Calculated properties

crystal	space group	case	method	result
Fe2Co3Pt2Ni	C2	B substituting for Ni, 1 in 4	EV93	electronic density of states near the Fermi level (within about 0.4 eV) 0.825 states/eV per atom; spin polarisation of the electronic states near the Fermi level -55.73 %; total magnetic moment per cell 47.3 μB; maximum local spin moment 2.873 μB
ZrSnTe4	Cmc21	2D sheet, 1-layer slab	HSE06+D3(BJ)	EA 3.80 eV